Relaxed structures from a DFT study of Se on P's site at the P core of the 30° Shockley partial in InP (F-43m)

They can include metastable forms and reference structures, such as a clean host or a free molecule. Learned potentials proposed many of the starting structures, and made any amorphous part.

The defect in the dipole's cell (In288P287Se, charge +1), relaxed in r2SCAN:
576
Lattice="22.3452 -20.4671 0.9988 21.172 20.4671 -0.9253 0 0 16.707" pbc="T T T"
P 13.01 9.804 -0.403
In 27.55 7.216 -0.257
P 27.513 9.774 -0.258
In 15.443 10.64 -0.273
In 29.907 10.64 -0.343
P 17.898 6.389 -0.225
P 25.143 6.373 -0.196
In 20.319 7.228 -0.191
P 20.285 9.783 -0.206
In 22.699 10.626 -0.203
P 15.467 13.197 -0.247
P 22.697 13.184 -0.163
In 17.892 14.044 -0.171
In 25.103 14.028 -0.198
In 25.22 3.817 -0.136
P 17.963 16.601 -0.076
P 25.123 16.588 -0.114
In 20.384 17.468 -0.055
In 15.868 0.441 0.035
In 22.942 0.413 0.023
P 13.527 -0.484 0.139
In 27.997 -2.978 0.235
In 13.554 -3.045 0.293
P 30.529 -7.226 0.392
P 32.975 -3.739 0.369
In 11.177 -6.573 0.484
In 32.949 -6.317 0.485
P 11.228 -4.052 0.495
P 8.736 -7.282 0.618
In 6.339 -3.024 0.742
In 35.415 -2.925 0.85
P 6.381 -0.444 0.893
In 4.042 0.463 0.991
P 42.962 -0.441 1.101
In 40.565 0.424 1.169
P 4.396 3.002 1.243
P 35.619 -0.394 1.281
In 6.797 3.887 1.437
P 6.926 6.419 1.421
In 35.924 3.886 1.519
P 9.976 -0.638 1.634
P 35.968 6.437 1.559
In 9.371 7.227 1.642
P 33.52 3.127 1.689
In 31.145 7.285 1.702
P 31.129 9.833 1.729
In 11.8 10.684 1.67
P 11.927 2.919 1.77
P 14.252 6.389 1.77
P 28.762 6.385 1.826
P 16.657 9.791 1.826
In 26.312 10.622 1.838
In 14.344 3.836 1.862
In 28.827 3.824 1.887
P 21.526 6.376 1.904
In 16.681 7.235 1.854
In 23.939 7.222 1.893
P 23.904 9.779 1.883
In 19.079 10.635 1.882
P 19.092 13.192 1.921
P 26.304 13.181 1.875
In 21.506 14.043 1.936
P 31.262 -0.453 1.977
P 19.186 2.975 1.956
P 26.427 2.969 1.957
In 21.602 3.822 1.969
P 21.563 16.602 2.029
In 23.971 17.465 2.002
P 24.175 -0.442 2.109
In 12.255 0.39 2.147
In 19.351 0.426 2.134
In 26.576 0.415 2.07
P 16.948 -0.428 2.186
P 19.528 -17.483 2.3
In 21.929 -16.616 2.253
P 22.002 -14.06 2.337
In 24.411 -13.202 2.347
In 21.994 -6.391 2.34
P 21.929 -3.837 2.263
In 17.105 -2.983 2.299
In 24.343 -2.992 2.27
In 33.506 0.661 2.332
In 17.197 -13.193 2.398
P 17.201 -10.638 2.427
P 24.443 -10.647 2.373
In 19.607 -9.793 2.377
In 26.862 -9.802 2.417
P 19.583 -7.237 2.358
P 26.856 -7.246 2.384
In 14.753 -6.408 2.448
P 14.71 -3.849 2.409
P 29.232 -3.837 2.356
In 31.652 -2.948 2.393
In 29.278 -6.392 2.461
In 9.963 -3.111 2.479
P 31.729 -10.674 2.565
In 12.374 -9.822 2.566
P 12.357 -7.27 2.608
P 34.164 -7.213 2.601
In 7.532 -6.443 2.716
In 36.6 -6.394 2.829
P 7.56 -3.887 2.776
In 7.835 0.421 2.811
P 36.658 -3.837 2.921
In 39.103 -3.007 3.019
P 2.973 -0.439 3.102
P 39.37 -0.458 3.238
In 0.581 0.435 3.162
In 36.978 0.375 3.35
P 8.15 2.922 3.395
P 37.097 2.959 3.572
P 10.593 6.322 3.741
In 34.772 7.267 3.664
In 10.605 3.748 3.774
In 32.378 3.986 3.805
P 32.343 6.515 3.794
In 13.015 7.226 3.842
P 13.009 9.794 3.776
In 29.925 10.654 3.83
In 27.557 7.234 3.916
P 27.524 9.791 3.917
In 15.436 10.643 3.905
P 15.456 13.204 3.93
P 15.541 2.97 3.985
P 30.035 2.967 3.963
In 17.969 3.821 4.033
In 25.22 3.821 4.037
P 17.892 6.376 3.955
P 25.152 6.378 3.978
In 20.313 7.224 3.988
P 20.288 9.781 3.971
In 22.702 10.632 3.975
P 22.714 13.192 4.013
In 17.881 14.044 4.011
In 25.123 14.047 3.978
In 30.122 0.388 4.106
P 22.816 2.97 4.064
P 17.942 16.6 4.113
P 25.189 16.612 4.059
In 20.361 17.463 4.126
P 27.731 -0.451 4.197
P 20.582 -0.438 4.208
In 15.669 0.423 4.239
In 22.977 0.418 4.188
P 23.128 -17.474 4.337
In 20.722 -2.99 4.347
In 18.314 -16.628 4.397
In 25.539 -16.606 4.352
P 25.628 -14.052 4.435
In 20.791 -13.207 4.432
P 23.207 -7.241 4.436
In 18.378 -6.395 4.45
P 18.319 -3.841 4.381
P 25.564 -3.846 4.378
In 27.983 -2.992 4.419
P 13.227 -0.439 4.373
P 18.387 -14.065 4.474
In 28.045 -13.192 4.514
P 20.811 -10.648 4.463
P 28.092 -10.637 4.518
In 16 -9.801 4.527
In 23.223 -9.797 4.458
P 15.975 -7.248 4.519
In 25.626 -6.4 4.462
P 32.99 -3.726 4.543
In 13.479 -2.993 4.477
P 13.601 -10.656 4.622
In 30.52 -9.785 4.635
P 30.533 -7.217 4.569
In 11.115 -6.365 4.67
In 32.954 -6.306 4.661
P 11.06 -3.77 4.688
P 8.733 -7.258 4.795
In 6.431 -3.007 4.906
In 35.456 -2.967 5.021
P 6.738 -0.443 4.993
In 4.292 0.428 5.135
In 33.594 0.654 5.131
P 42.881 -0.443 5.29
In 40.49 0.429 5.371
P 4.447 2.983 5.412
P 35.841 -0.47 5.484
In 6.879 3.825 5.48
P 6.936 6.384 5.586
In 35.95 3.895 5.678
P 35.976 6.444 5.741
In 9.364 7.219 5.796
In 11.798 10.683 5.843
P 11.847 2.889 5.937
P 33.564 3.105 5.862
In 31.138 7.295 5.9
P 31.127 9.84 5.911
In 14.282 3.802 6.04
In 28.815 3.83 6.029
P 14.235 6.364 5.95
P 28.756 6.39 5.999
In 16.665 7.221 6.029
P 16.651 9.78 5.999
In 26.31 10.616 6.015
P 19.196 2.975 6.132
P 26.418 2.969 6.13
In 21.609 3.821 6.146
P 21.529 6.375 6.08
In 23.941 7.219 6.066
P 23.902 9.775 6.059
In 19.074 10.628 6.056
P 19.094 13.186 6.092
P 26.298 13.173 6.057
In 21.508 14.042 6.106
P 31.47 -0.38 6.181
P 21.572 16.602 6.192
In 23.979 17.474 6.156
P 16.971 -0.438 6.284
P 24.147 -0.447 6.301
In 19.367 0.424 6.27
In 26.538 0.415 6.271
In 21.917 -16.613 6.431
P 21.925 -3.839 6.449
P 19.511 -17.48 6.476
P 21.999 -14.057 6.513
In 24.409 -13.195 6.522
P 24.445 -10.64 6.548
P 19.581 -7.236 6.543
In 21.992 -6.393 6.522
P 14.711 -3.858 6.536
P 29.259 -3.812 6.53
In 17.104 -2.991 6.456
In 24.338 -2.995 6.452
In 17.204 -13.189 6.575
P 17.202 -10.635 6.612
In 19.609 -9.792 6.557
In 26.865 -9.79 6.6
P 26.866 -7.233 6.562
In 14.759 -6.415 6.606
In 29.29 -6.373 6.638
In 31.682 -2.903 6.569
In 12.105 0.399 6.564
P 31.73 -10.679 6.739
In 12.374 -9.828 6.702
P 12.36 -7.278 6.698
P 34.161 -7.214 6.777
In 7.526 -6.457 6.904
In 9.927 -3.109 6.915
In 36.596 -6.398 7.019
P 7.529 -3.908 6.995
P 36.645 -3.843 7.128
In 39.083 -2.993 7.207
P 3.003 -0.429 7.184
In 7.684 0.441 7.224
In 0.605 0.436 7.276
P 39.31 -0.441 7.46
In 36.917 0.453 7.606
P 8.098 2.961 7.58
P 9.934 -0.633 7.737
P 37.097 3.008 7.762
In 34.76 7.28 7.841
In 10.566 3.752 7.95
P 10.579 6.328 7.91
P 13.007 9.794 7.95
In 32.364 3.904 7.953
P 32.351 6.458 7.961
In 13.002 7.225 8.014
In 29.908 10.637 8.011
P 15.558 2.976 8.147
P 29.998 3.001 8.128
P 17.897 6.389 8.128
In 27.55 7.215 8.097
P 20.285 9.782 8.148
P 27.513 9.773 8.096
In 15.438 10.635 8.08
P 15.466 13.194 8.106
In 30.176 0.454 8.209
P 22.814 2.966 8.246
In 17.974 3.838 8.2
In 25.221 3.817 8.218
P 25.143 6.372 8.158
In 20.318 7.227 8.163
In 22.699 10.626 8.151
P 22.697 13.183 8.191
In 17.89 14.043 8.182
In 25.103 14.029 8.153
P 25.128 16.587 8.236
P 27.783 -0.434 8.343
P 17.962 16.6 8.277
In 20.383 17.467 8.296
P 20.536 -0.434 8.394
In 15.863 0.442 8.388
In 22.942 0.413 8.377
P 23.137 -17.475 8.502
In 25.554 -16.611 8.498
In 20.703 -2.985 8.524
P 13.525 -0.48 8.492
In 18.325 -16.618 8.582
P 25.631 -14.056 8.599
In 20.796 -13.203 8.61
P 20.818 -10.646 8.64
In 23.229 -9.795 8.636
P 23.215 -7.24 8.613
In 18.363 -6.391 8.629
In 25.633 -6.392 8.639
P 18.296 -3.834 8.56
P 25.577 -3.838 8.553
In 13.55 -3.038 8.647
In 27.997 -2.977 8.588
P 18.391 -14.058 8.654
In 28.056 -13.215 8.669
P 28.092 -10.653 8.692
In 15.984 -9.796 8.705
P 15.955 -7.238 8.701
P 30.529 -7.223 8.746
P 32.975 -3.739 8.722
P 13.574 -10.629 8.8
In 30.516 -9.793 8.806
In 11.177 -6.574 8.837
In 32.95 -6.316 8.838
P 11.228 -4.055 8.846
P 8.738 -7.286 8.971
In 6.343 -3.015 9.086
In 35.415 -2.925 9.203
P 6.388 -0.447 9.214
In 4.055 0.469 9.34
P 42.958 -0.441 9.449
In 40.563 0.425 9.52
P 35.62 -0.394 9.635
P 4.405 3.003 9.598
In 6.851 3.838 9.641
P 6.923 6.391 9.775
In 35.924 3.885 9.872
P 35.968 6.437 9.912
P 9.984 -0.644 9.979
P 33.52 3.126 10.042
In 9.358 7.217 9.966
In 11.797 10.68 10.018
P 11.895 2.924 10.079
P 14.248 6.386 10.119
In 31.146 7.285 10.056
P 31.13 9.832 10.085
In 14.309 3.832 10.2
In 28.827 3.825 10.241
P 28.762 6.386 10.18
In 16.675 7.232 10.206
In 23.938 7.221 10.246
P 16.654 9.788 10.179
P 23.903 9.778 10.236
In 19.076 10.633 10.235
In 26.312 10.622 10.191
P 26.304 13.18 10.227
P 31.262 -0.454 10.33
P 19.186 2.975 10.308
P 26.428 2.969 10.311
In 21.6 3.821 10.322
P 21.526 6.376 10.258
P 19.09 13.19 10.274
In 21.503 14.041 10.288
In 23.968 17.459 10.347
In 26.577 0.415 10.424
P 21.56 16.599 10.381
P 16.948 -0.428 10.537
P 24.176 -0.442 10.463
In 12.25 0.411 10.493
In 19.35 0.426 10.487
In 21.927 -16.617 10.6
P 21.929 -3.837 10.616
In 24.343 -2.992 10.624
P 19.526 -17.483 10.651
P 22.004 -14.06 10.689
In 24.415 -13.206 10.693
P 24.444 -10.65 10.726
In 19.608 -9.793 10.73
P 19.583 -7.238 10.712
P 26.856 -7.247 10.739
In 21.994 -6.391 10.693
P 29.232 -3.837 10.71
In 17.105 -2.983 10.653
In 31.652 -2.949 10.747
In 33.507 0.659 10.685
In 17.197 -13.193 10.751
P 17.201 -10.639 10.78
In 26.863 -9.804 10.77
In 14.753 -6.407 10.802
In 29.277 -6.392 10.815
P 14.71 -3.848 10.762
In 9.964 -3.112 10.828
P 31.728 -10.679 10.916
In 12.374 -9.823 10.92
P 12.357 -7.271 10.962
P 34.163 -7.215 10.954
In 7.532 -6.446 11.067
P 7.56 -3.891 11.121
In 7.836 0.421 11.124
In 36.598 -6.395 11.182
P 36.657 -3.838 11.274
In 39.103 -3.007 11.371
P 2.961 -0.445 11.439
In 0.573 0.433 11.51
P 39.369 -0.459 11.591
In 36.977 0.375 11.705
P 8.149 2.921 11.713
P 37.097 2.959 11.925
In 34.773 7.266 12.018
In 10.6 3.748 12.098
P 10.591 6.321 12.077
P 32.344 6.513 12.148
P 13.007 9.792 12.127
In 32.379 3.984 12.159
In 13.013 7.224 12.188
In 29.925 10.655 12.185
P 15.532 2.969 12.322
P 30.035 2.967 12.317
P 17.89 6.375 12.306
P 25.152 6.379 12.332
In 20.312 7.223 12.341
In 27.557 7.234 12.27
P 20.286 9.78 12.324
P 27.524 9.792 12.271
In 15.435 10.642 12.257
In 22.701 10.629 12.328
P 15.454 13.203 12.284
In 25.12 14.042 12.329
P 22.816 2.97 12.417
In 17.962 3.82 12.381
In 25.22 3.822 12.391
P 22.711 13.19 12.366
In 17.88 14.043 12.364
P 25.181 16.607 12.41
In 22.978 0.418 12.542
In 30.124 0.388 12.458
P 17.941 16.6 12.467
In 20.359 17.462 12.479
P 27.733 -0.451 12.55
P 20.582 -0.438 12.561
In 15.669 0.424 12.589
P 23.118 -17.476 12.688
In 18.314 -16.628 12.75
In 25.526 -16.607 12.678
P 18.319 -3.841 12.734
P 25.564 -3.846 12.732
In 20.722 -2.99 12.7
P 13.225 -0.437 12.717
P 18.387 -14.065 12.827
P 25.625 -14.054 12.788
In 20.791 -13.207 12.782
In 28.046 -13.201 12.847
P 20.811 -10.648 12.816
In 23.223 -9.797 12.809
P 23.207 -7.242 12.789
In 18.378 -6.396 12.803
In 25.626 -6.4 12.816
In 13.479 -2.992 12.828
In 27.984 -2.992 12.773
P 28.092 -10.645 12.873
In 16 -9.801 12.88
P 15.975 -7.248 12.872
P 30.533 -7.221 12.923
P 32.989 -3.728 12.896
P 13.601 -10.656 12.976
In 30.519 -9.79 12.983
In 11.115 -6.366 13.024
In 32.953 -6.309 13.013
P 11.06 -3.769 13.039
P 8.732 -7.255 13.149
In 6.423 -3.026 13.246
P 6.707 -0.451 13.301
In 35.456 -2.969 13.375
In 4.26 0.411 13.476
In 33.595 0.651 13.483
P 42.879 -0.445 13.643
In 40.487 0.428 13.725
In 6.79 3.846 13.678
P 35.842 -0.472 13.839
P 4.404 2.967 13.764
P 6.933 6.377 13.942
In 35.951 3.894 14.032
P 35.977 6.443 14.095
In 9.369 7.213 14.127
P 33.565 3.102 14.216
In 11.796 10.68 14.192
P 11.85 2.885 14.275
P 14.234 6.364 14.302
In 31.139 7.295 14.254
P 31.127 9.84 14.265
In 14.299 3.802 14.385
In 28.815 3.83 14.383
P 21.528 6.376 14.433
P 28.756 6.39 14.353
In 16.667 7.221 14.382
In 23.941 7.22 14.42
P 16.65 9.78 14.352
P 23.903 9.777 14.412
In 19.074 10.627 14.409
In 26.311 10.619 14.368
P 19.093 13.185 14.445
P 26.298 13.176 14.41
P 31.471 -0.382 14.534
P 19.193 2.975 14.482
P 26.418 2.97 14.484
In 21.607 3.821 14.498
In 21.507 14.041 14.459
P 21.568 16.6 14.546
In 23.976 17.468 14.51
P 16.97 -0.437 14.635
In 19.367 0.425 14.622
In 26.539 0.416 14.624
P 24.148 -0.446 14.655
P 19.51 -17.481 14.83
In 21.914 -16.613 14.784
P 21.925 -3.839 14.803
In 17.105 -2.991 14.809
In 24.338 -2.995 14.806
P 21.996 -14.057 14.867
In 17.204 -13.189 14.929
In 24.403 -13.192 14.868
P 24.444 -10.639 14.901
In 19.609 -9.792 14.91
In 26.864 -9.792 14.95
P 19.581 -7.237 14.897
P 26.866 -7.235 14.915
In 21.992 -6.393 14.875
P 14.712 -3.859 14.887
P 29.259 -3.814 14.883
In 31.682 -2.904 14.923
In 12.127 0.4 14.911
P 17.202 -10.635 14.965
In 14.759 -6.416 14.958
In 29.29 -6.375 14.99
P 31.728 -10.685 15.092
In 12.374 -9.828 15.056
P 12.36 -7.277 15.052
P 34.16 -7.216 15.131
In 7.526 -6.452 15.257
P 7.528 -3.895 15.347
In 9.934 -3.111 15.267
In 36.595 -6.399 15.372
P 36.645 -3.844 15.482
P 2.998 -0.432 15.541
In 39.083 -2.993 15.561
In 7.647 0.271 15.551
In 0.598 0.434 15.63
P 39.311 -0.442 15.816
Se 8.105 2.958 15.931
In 36.918 0.453 15.96
P 9.948 -0.621 16.099
P 37.098 3.008 16.116
In 34.76 7.279 16.194
In 10.766 3.824 16.344
In 32.365 3.902 16.305
P 10.581 6.362 16.27
P 32.352 6.457 16.314
In 13.023 7.242 16.37
P 15.561 2.976 16.5
P 29.999 3 16.481
In 30.177 0.453 16.563
P 22.813 2.966 16.598
In 17.979 3.838 16.553
P 20.536 -0.433 16.747
P 27.783 -0.435 16.696
P 23.133 -17.476 16.857
In 18.326 -16.618 16.937
In 25.541 -16.597 16.856
P 18.296 -3.833 16.913
P 25.577 -3.837 16.906
In 20.704 -2.985 16.878
P 18.391 -14.058 17.008
P 25.622 -14.049 16.953
In 20.794 -13.203 16.964
In 28.042 -13.213 17.018
P 28.092 -10.655 17.044
P 20.817 -10.646 16.994
In 23.227 -9.794 16.99
P 23.215 -7.239 16.966
In 18.363 -6.391 16.982
In 25.632 -6.392 16.991
In 15.984 -9.796 17.058
P 15.955 -7.238 17.054
P 13.574 -10.63 17.153
In 30.517 -9.795 17.16
